Simulation summary

Formula & Symmetry & Case & Theory & Remark & Isotropic ¹¹⁵In hyperfine coupling a [MHz] & Axial ¹¹⁵In hyperfine coupling b (A∥ = a + 2b) [MHz] \\
\hline
cubic indium oxide & - & O–Ga defect pair ($\mathrm{O_{i}}$–$\mathrm{Ga_{In}}$), charge +1, spin 1/2, on the In site with 6 O at a mean 2.19 Å, about C1 symmetry, nucleus: In with 6 O at 2.09 to 2.23 Å, 3.17 Å from the atom with the most spin & DD-PBE0 on HSE06 geometries & the isotropic part lacks core polarization & -20.6 & 0.86 \\
zinc blende indium phosphide & F-43m & Mn replacing In, charge -1, spin 5/2, about Td symmetry, nucleus: In with 4 P at 2.55 to 2.56 Å, 7.22 Å from the atom with the most spin, mean of 12 alike & DD-PBE0 on HSE06 geometries & the isotropic part lacks core polarization & 1.30 & 0.05 \\